{"formula": "CoNi2Pt", "sg": "Pmm2", "xc": "r2SCAN", "unscreened plasma energy of free electrons [eV]": 6.14, "least unscreened plasma energy over polarisations [eV]": 5.71, "plasmonic quality −ε1/ε2 at 633 nm": 0.46, "sunlight absorbed by an opaque piece [%]": 29, "daylight through a 10 nm film [%]": 17, "width of hyperbolic range [eV]": 0.00}
{"formula": "Tc₂PuGe₂C", "sg": "#123", "xc": "r2SCAN", "unscreened plasma energy of free electrons [eV]": 2.79, "least unscreened plasma energy over polarisations [eV]": 2.45, "lowest plasmon [eV]": 16.97, "sunlight absorbed by an opaque piece [%]": 46, "daylight through a 10 nm film [%]": 22, "width of hyperbolic range [eV]": 0.00}
{"formula": "AgRh(SO4)2", "sg": "C2/m", "xc": "r2SCAN", "elastic constant (C46) [GPa]": -5.3}
{"formula": "SnNi₂Ti₂Sb", "sg": "#122", "xc": "r2SCAN", "computed band gap with spin-orbit coupling [eV]": 0.00}
{"formula": "IrFeAc₂O₈", "sg": "#2", "xc": "r2SCAN+U", "distance to the next valence band of its spin [eV]": 0.01}
{"formula": "SnPd₂Se₃", "sg": "#164", "xc": "r2SCAN", "plasma frequency [eV]": 3.36, "rms Fermi velocity [×10⁵ m/s]": 3.41, "resistivity times mean free path [×10⁻¹⁶ Ω m²]": 17.4, "lowest plasma frequency [eV]": 3.00, "highest plasma frequency [eV]": 3.53, "resistivity times mean free path along best axis [×10⁻¹⁶ Ω m²]": 16.0}
{"formula": "Rh₂TaZr", "sg": "#38", "xc": "r2SCAN", "permittivity at 633 nm (ε1)": 6.8, "permittivity at 633 nm (ε2)": 23}
{"formula": "Ta₂Ba₂O₇", "sg": "#74", "xc": "r2SCAN", "mean Bader charge (Ba) [e]": 1.60, "mean Bader charge (Ta) [e]": 3.04, "mean Bader charge (O) [e]": -1.32}
{"formula": "AuCuLa₂", "sg": "#31", "xc": "r2SCAN", "nearest neighbours (Cu–Au) [Å]": 2.85, "nearest neighbours (La–Au) [Å]": 3.08, "nearest neighbours (La–Cu) [Å]": 3.08}
{"formula": "AmCrSrBaO₆", "sg": "#15", "xc": "r2SCAN+U", "electron density of states mass [m_e]": 11, "effective density of conduction states at 300 K [per cm³]": 9.4e+20, "distance to the next conduction band of its spin [eV]": 0.00, "hole mass [m_e]": 3.0, "hole density of states mass [m_e]": 6.8, "effective density of valence states at 300 K [per cm³]": 4.4e+20}
{"formula": "GdIBr", "sg": "#6", "xc": "r2SCAN+rVV10 shifted to the HSE06 gap", "refractive index at 589 nm (along b)": 1.61, "refractive index at 589 nm (along c)": 2.31, "refractive index at 589 nm (along a)": 3.09}
{"formula": "Sn₂Pd₃Sb", "sg": "#63", "xc": "r2SCAN", "absorption of a small sphere in water (400 to 700 nm) [μm²/μm³]": 20, "absorption of a small sphere in water (700 to 1350 nm) [μm²/μm³]": 5.1}
{"formula": "FeWV₆", "sg": "#38", "xc": "r2SCAN", "sizes of spin moments (with spin-orbit coupling, Fe) [μB]": 1.75, "net spin moment (with spin-orbit coupling) [μB per formula unit]": 0.88}
{"formula": "SrCa2Ga2Si2", "sg": "Immm", "xc": "r2SCAN", "states at the Fermi level [per eV per atom]": 0.23}
{"formula": "LuCoC", "sg": "P42/mmc", "xc": "r2SCAN", "resistivity times mean free path along worst axis [×10⁻¹⁶ Ω m²]": 60.3}
{"formula": "Y2Ni3", "sg": "Cmce", "xc": "r2SCAN", "unscreened plasma energy of free electrons [eV]": 2.67, "least unscreened plasma energy over polarisations [eV]": 2.53, "lowest plasmon [eV]": 12.83, "plasmonic quality −ε1/ε2 at 633 nm": 0.17, "sunlight absorbed by an opaque piece [%]": 39, "daylight through a 10 nm film [%]": 21}